Task: estimate the r2SCAN result for the point defect Va$_{Li}$[0] in rhombohedral Li$_6$UO$_6$ (R$\bar{3}$m, rhombohedral) (under lithium-rich conditions).
Answer: unrelaxed E$_{form}$ 5.11 eV and Δμ$_{tot}$ 1 μB

Task: estimate the r2SCAN+rVV10 result for the (001) surface of BaIn2As2 (P2/m) (ending in In over As, from the bulk band edges).
Answer: ionization potential 3.63 eV

Task: estimate the PBE0 result for a vacancy of Si next to interstitial Li in alpha-quartz SiO2 (P3221) (remark: the atom fills the vacancy; v_Si–Li_i(-3) may not be converged).
Answer: triple acceptor level (2-/3-) above E$_v$ 5.20 eV

Task: estimate the HSE06 result for a nearest-neighbor Va$_{Zr}$–Ta$_{Hf}$ pair in monoclinic ordered Hf$_{0.5}$Zr$_{0.5}$O$_2$ (Pc, monoclinic) (ordered alloy) (remark: Ta_Hf–v_Zr can rearrange into a lower defect; v_Zr can rearrange into a lower defect).
Answer: complex binding energy (positive = bound) for Fermi energy at mid-gap 0.95 eV

Task: estimate the r2SCAN+rVV10 result for rhombohedral Sc$_7$CBr$_{12}$(4$\bar{3}$$\bar{1}$1) surface (R3, rhombohedral) (Br (out of ScBr) termination above Br, ScBr (out of Sc$_2$Br), Br (out of ScBr), Sc (out of Sc$_2$Br), Br, Br, ScBr, C, Br, Sc (out of ScBr) and Br, from the bulk band edges).
Answer: ionization potential 4.42 eV

Q: What does r2SCAN give for hexagonal Ce$_3$AlVS$_7$(10$\bar{1}$0) surface (P6$_3$, hexagonal) (S termination above S and Ce)?
A: The γ$_{surf}$ is 0.77 J/m2.

Q: What does HSE06 give for monoclinic Sn$_5$Se$_4$(001) surface (P2$_1$/c, monoclinic) (Sn termination above Se, from the bulk band edges)?
A: The electron affinity χ is 4.51 eV.

Q: What does r2SCAN give for the point defect Va$_{Si}$[0] in hexagonal TaSi$_2$ (under silicon-rich conditions)?
A: The unrelaxed E$_{form}$ is 2.38 eV and the Δμ$_{tot}$ is 0.0 μB.